{"formula": "Au2 Si2 Y1", "sg": "I4/mmm", "xc": "RPBE + Boltzmann transport", "remark": "the same calculation in r2SCAN missed its lab check", "ρph along the a axis at 673 K [μΩ-cm]": 46.0, "electrical resistivity due to phonon scattering at 673 K, current along c [μΩ-cm]": 42.2, "directionally averaged electron-phonon resistivity at 673 K [μΩ-cm]": 44.7}
{"formula": "gaseous hexamethyldisilazane (SiMe3(NHSiMe3))", "case": "N atom (bonded to H and 2 Si), isolated molecule", "xc": "RPBE ΔSCF on r2SCAN+rVV10 geometries", "N 1s BE (vs. E_vac, one-point calibration to experiment) [eV]": 403.02, "shift in N 1s core ionisation energy relative to nitrogen attached to 3 H in NH3 gas [eV]": -2.50}
{"formula": "Si-I", "case": "defect pair of a hydrogen interstitial defect and a carbon interstitial defect, spin magnetic moments of 1 and 0 μB in charge states 0 and -1, respectively", "xc": "DD-r2SCAN", "(0/-1) thermodynamic transition level above the valence band edge [eV]": 1.08, "(0/-1) thermodynamic transition level below the conduction band edge [eV]": 0.07}
{"formula": "Ta-site Cu in amorphous Ta36Si14N50", "case": "site-averaged", "xc": "RPBE on r2SCAN geometries", "remark": "not checked against measurements; a learned potential made the glass; the glass settled further at some sites; only 1 site gave a value", "E_sub with μ_Cu and μ_Ta set to the bulk elements [eV]": 1.48}
{"formula": "gaseous SnF4", "case": "name: tin tetrafluoride", "xc": "ωB97X-D3(BJ)", "energy of zero-point vibrations [eV]": 0.223, "lowest harmonic frequency [cm-1]": 142, "highest harmonic vibrational frequency [cm-1]": 693}
{"formula": "W (110), bare", "case": "AlCl3 adsorbed, supercell area of 1.13 nm²", "xc": "transition-state theory on rev-vdW-DF2//r2SCAN+rVV10", "remark": "this method missed its lab check on desorption", "Arrhenius E_des for intact molecular desorption at 250 °C [eV]": 2.32, "log10 of the rate constant for non-dissociative desorption in s⁻¹ at 150 °C": -11.2, "log10 of the rate constant for non-dissociative desorption in s⁻¹ at 250 °C": -5.9, "log10 of the rate constant for non-dissociative desorption in s⁻¹ at 350 °C": -2.3, "log10 of the rate constant for non-dissociative desorption in s⁻¹ at 450 °C": 0.2}
{"formula": "P1 Pt5 Zn1", "sg": "P4/mmm", "case": "r2SCAN-relaxed structure", "xc": "r2SCAN + Boltzmann transport with a constant mean free path", "remark": "not checked against measurements", "three-axis-averaged transverse orbital Δρ/ρ(0) at Bℓ = 100 T nm (ℓ the mean free path) [%]": 1.5, "three-axis-averaged transverse orbital Δρ/ρ(0) at Bℓ = 1000 T nm (ℓ the mean free path) [%]": 31, "orbital contribution to the longitudinal magnetoresistance at Bλ = 100 T nm, averaged over x, y and z [%]": 0.43, "orbital contribution to the longitudinal magnetoresistance at Bλ = 1000 T nm, averaged over x, y and z [%]": 12}
{"formula": "a-InGaZnO4", "case": "O atom (bonded to 2 In, 1 Ga and 1 Zn; to 1 In, 1 Ga and 1 Zn without the defect; 3.98 Å from the defect) at an O vacancy holding one H (charge +1; as H on metal; the missing O was bonded to 1 In, 1 Ga and 2 Zn; nearest metals Ga at 1.9 Å, In at 2.3 Å, Zn at 2.6 Å, Zn at 3.1 Å and In at 3.6 Å)", "xc": "r2SCAN meta-GGA", "remark": "such values missed their lab check; a learned potential made the glass; includes a lasting rearrangement of the glass", "¹⁷O quadrupole coupling constant (C_Q) [MHz]": 2.46, "asymmetry ηQ of the quadrupole coupling tensor": 0.40}
{"formula": "non-crystalline In–Ga–Zn oxide with [In]:[Ga]:[Zn] = 2:1:1", "case": "O atom (bonded to 2 In and 2 Zn; 2.39 Å from the defect) at an O vacancy (charge 0; the missing O was bonded to 2 In, 1 Ga and 1 Zn; nearest metals Zn at 1.4 Å, In at 2.3 Å, In at 2.4 Å, Ga at 2.4 Å and Zn at 3.5 Å)", "xc": "r2SCAN meta-GGA", "remark": "not checked against measurements; a learned potential made the glass; it may ionize in a larger cell; with the core hole its sign may differ", "O 1s XPS binding energy shift (initial-state approximation) referenced to the mean of all O sites in the defect-free film [eV]": 0.40, "initial-state O 1s core-level binding energy shift relative to the same atom in the defect-free structure [eV]": 0.54}
{"formula": "the aqueous cleavage of the Sn-O bond of Sn(OH)3-OSn(OH)2CH3 (a cluster model of a tin-oxo resist) by HCl", "case": "3 further explicit waters, etchant at 1 mol/L, its parts already together, a path on which the metal first binds the new group", "xc": "ωB97M-V/SMD//B3LYP-D4", "remark": "this method missed its lab check; includes the metal's uptake of water; the metal may hold too few waters; forms with a further bridge, which can be much lower, were left out", "Gibbs free energy of the reactant complex relative to the separated reactants at 25 °C [kJ/mol]": -55.4, "first transition-state free energy referenced to the reactants at infinite separation (tin–chlorine bond formation, 25 °C) [kJ/mol]": -37.8, "ΔG(INT) relative to isolated reactants (bond unbroken, new metal-bound group other than H₂O, T = 25 °C) [kJ/mol]": -92.8, "ΔG‡(TS2) with respect to the separated reactants for Sn–O bond scission at 25 °C [kJ/mol]": -60.9, "G(product complex) − G(separated reactants) at 25 °C [kJ/mol]": -83.7}
{"formula": "anatase TiO2 with 4 Al for Ti and 2 O vacancies in 8 formula units", "case": "lowest arrangement found, stress-free", "xc": "DFT (PBEsol)", "remark": "the same calculation in r2SCAN+rVV10 missed its lab check; the rutile cell is probably only metastable; the anatase cell is probably only metastable; the anatase cell is partly reconstructed; these methods wrongly put other TiO2 phases below rutile", "ΔE vs. rutile [meV per formula unit]": -226.4}
{"formula": "Sc-doped zinc-blende AlN (12.5% of cations replaced)", "case": "no applied stress, one SQS realization with cell contents Al42Sc6N48", "xc": "DFT (PBEsol)", "unit-cell parameter a [angstrom]": 4.436}
{"formula": "single Rh adatom on Rh(111) with 25% of the surface-layer atoms replaced by W", "xc": "RPBE", "remark": "not checked against measurements; the program warned about an electronic state; the added element's arrangement is assumed", "activation energy for adatom hopping along the easiest direction [eV]": 1.019}
{"formula": "Zr-for-Al substitution at the Σ5 (310)[001] symmetric tilt grain boundary in NiAl of CsCl type", "case": "one segregated atom for every 0.78 nm² of boundary", "xc": "DFT (PBEsol)", "remark": "not checked against measurements", "impurity segregation energy at the most favourable site with respect to a substitutional lattice site in bulk NiAl (negative = exothermic) [eV]": -0.89}
{"formula": "β-Si3N4(0001) with mixed OH/NH termination (6.0 and 6.0 groups per nm², respectively)", "case": "reaction O-H* + Hf(MeCp)2Me2 → O-Hf(MeCp)Me2* + MeCpH (Hf(MeCp)2Me2 = dimethylbis(methylcyclopentadienyl)hafnium), supercell area of 1.50 nm²", "xc": "r2SCAN+rVV10", "remark": "this method missed its lab check on barriers; a lower path may exist; the slab has a lower form", "activation barrier relative to the adsorbed state [eV]": 1.73, "transition-state energy referenced to the reactants at infinite separation [eV]": 0.93}
{"formula": "Σ37 (610)[001] symmetric tilt grain boundary in CsCl-type RhAl", "xc": "RPBE", "remark": "not checked against measurements", "work of separation (W_sep) [J/m^2]": 3.23}
{"formula": "non-crystalline In–Ga–Zn oxide with [In]:[Ga]:[Zn] = 1:3:6", "case": "O atom (bonded to 1 Ga and 2 Zn at 1.84 to 1.98 Å), pristine structure from quench run 3", "xc": "r2SCAN meta-GGA", "remark": "such values missed their lab check; a learned potential made the glass", "¹⁷O quadrupole coupling constant (C_Q) [MHz]": 4.20, "asymmetry ηQ of the quadrupole coupling tensor": 0.27}
{"formula": "amorphous oxide of In and Zn in the atomic ratio 1:3", "case": "In atom (with a share of the trapped electrons; neighbours O at 2.20, 2.25, 2.26, 2.27 and 2.38 Å; nearest metal Zn at 2.72 Å; 2.13 Å from the defect) at an O vacancy holding one H (charge -1; as H on metal; the missing O was bonded to 1 In and 3 Zn; nearest metals Zn at 1.5 Å, Zn at 2.0 Å, Zn at 2.1 Å, In at 2.1 Å and In at 3.5 Å)", "xc": "HSE06 on r2SCAN geometries", "remark": "such values missed their lab check, which had only other elements; a learned potential made the glass; it may ionize in a larger cell; metals trap two of the electrons, and in HSE06 such forms are almost never as stable as charge +1; the sign means little, as η is near 1", "C_Q(¹¹⁵In) [MHz]": 176, "asymmetry ηQ of the quadrupole coupling tensor": 0.94}
{"formula": "reaction CHF2CF2CH2F(g) + e⁻ → CHF2CF2CH2⁻(g, weakly bound fragment complex) + F(g)", "case": "parent molecule: 1,1,2,2,3-pentafluoropropane", "xc": "PBE0-D3(BJ)//ωB97X-D3(BJ)", "remark": "not checked against measurements", "0 K thermochemical threshold energy [eV]": 2.61}
{"formula": "Si2 W1", "sg": "I4/mmm", "case": "Cu_i diffusion", "xc": "r2SCAN meta-GGA", "remark": "not checked against measurements; may not be converged with the cell's size", "solution energy at the highest saddle point, relative to bulk Cu [eV]": 6.64}
{"formula": "O_S in free-standing monolayer 1T-SnS2", "xc": "rev-vdW-DF2", "remark": "not checked against measurements", "formation energy in the neutral charge state with gas-phase O2 and α-S as references [eV]": -1.48}
{"formula": "atomic Cl adsorbed on a free monolayer of MoS2, with one top S in 16 missing", "case": "adsorbate surface density 0.72 × 10¹⁸ m⁻²", "xc": "r2SCAN+rVV10", "remark": "not checked against measurements", "E_slab+ads − E_slab − E_ads,free [eV]": -3.29, "adsorption energy with respect to 1/2 Cl2(g) [eV]": -1.98}
{"formula": "Ba1 P1 Pt1", "sg": "P213", "case": "r2SCAN-relaxed structure", "xc": "PBEsol + Boltzmann transport with a constant mean free path", "remark": "not checked against measurements", "three-axis-averaged transverse orbital Δρ/ρ(0) at Bℓ = 100 T nm (ℓ the mean free path) [%]": 2.2, "three-axis-averaged transverse orbital Δρ/ρ(0) at Bℓ = 1000 T nm (ℓ the mean free path) [%]": 130, "orbital contribution to the longitudinal magnetoresistance at Bλ = 100 T nm, averaged over x, y and z [%]": 0.39, "orbital contribution to the longitudinal magnetoresistance at Bλ = 1000 T nm, averaged over x, y and z [%]": 5.9}
{"formula": "amorphous In-Ga-Zn oxide (In:Ga:Zn = 4:2:3)", "case": "In atom (bonded to 5 O at 2.04 to 2.23 Å), defect-free, quenched sample 5", "xc": "r2SCAN with semicore states", "remark": "such values missed their lab check, which had only other elements; a learned potential made the glass", "C_Q(¹¹⁵In) [MHz]": 195}